First-principles data

Task: estimate the HISS result for interstitial hydrogen in amorphous indium tin oxide (In:Sn = 5:1) (remark: a learned potential made the glass; not checked against measurements; some of its traps are shallow in r2SCAN, and may ionise in a larger cell).
Answer: standard deviation over sites of the energy as a hydroxyl beside two trapped electrons less that as a hydride (charge -1) 0.51 eV